Computed values

formula	symmetry	case	functional	remark	result
amorphous indium-gallium oxide (1:1 In:Ga)	-	H atom (of a hydroxyl; nearest O at 1.020 and 1.54 Å; its O has In at 2.14 Å (which has 5 O), In at 2.19 Å (5 O), In at 2.34 Å (5 O)) at interstitial H (charge -1; as a hydroxyl; nearest metals Ga at 2.5 Å, In at 2.5 Å, In at 2.7 Å, In at 2.7 Å and In at 2.8 Å)	DFT-r2SCAN	such values missed their lab check, which had only other elements; a learned potential made the glass; it may ionize in a larger cell; metals trap two of the electrons, and in HSE06 such forms are almost never as stable as charge +1; includes a lasting rearrangement of the glass	quadrupole coupling C_Q of ²H 0.146 MHz; field-gradient asymmetry η 0.05
monoclinic HfO2	P21/c	C on O's site next to Sc on Hf's site, charge +1, spin 1, on the O site with 3 Hf at a mean 2.08 Å, about C1 symmetry, nucleus: O with 3 Hf at 2.05 to 2.12 Å, 2.74 Å from the atom with the most spin	DFT-HSE06	the ground state is unsure	principal ¹⁷O hyperfine value (smallest in size) -3.86 MHz; principal ¹⁷O hyperfine value (middle in size) -4.01 MHz; principal ¹⁷O hyperfine value (largest in size) -15.6 MHz; core-polarization part of the isotropic ¹⁷O hyperfine coupling 3.06 MHz
chromium at the coincidence-lattice interface between Mo(110) and the Si-terminated (111) face of cubic 3C-SiC	-	0.84 nm² of interface per solute atom, surface cell ratio 6:5, relative rotation 19.5°, residual SiC strain 2.3% / 0.2%	DFT-r2SCAN	not checked against measurements; an idealized interface, with no sites tried inside the SiC; includes a transfer of charge that parted faces wouldn't have	free-surface segregation energy from a substitutional site in bulk Mo (negative if bound) (solute on the SiC fracture surface) -0.52 eV
a-SiO2 surface at a coverage of 4.1 OH/nm²	-	band of the scissor of CH2 bonded to C and O (mixed with the antisymmetric deformation of CH3 bonded to C; one mode per cell) at the reacting site after the step O-H* + SiMe3(OEt) → O-SiMe2(OEt)* + CH4, cell area 1.5 nm²	DFT-PBEsol	not checked against measurements; one small patch, and a learned potential made the glass; the product may have lower forms; rough, from few k-points	infrared intensity (per cell, summed over both in-plane directions) 4.6 km/mol